Simulation summary

At the r2SCAN+rVV10 level, a Ti atom (in Br4Ti; bonded to 4 Br, and to 4 Mo of the surface) of reacted TiBr4 (split into Br2Ti (on Mo) and 2 × Br (on Mo)) on pristine Mo(110) (adsorption density 0.89 nm⁻²) (remark: other products may be lower) shows a smallest bond length d(Ti–Br) of 2.50 angstrom, a longest Ti–Br bond of 3.19 angstrom, a length of the shortest bond from titanium to surface molybdenum of 2.61 angstrom, a maximum Ti–Mo bond distance to the substrate of 2.98 angstrom and a height z (z = 0 at the top heavy atom of the adsorbate-free surface) of 2.1 angstrom.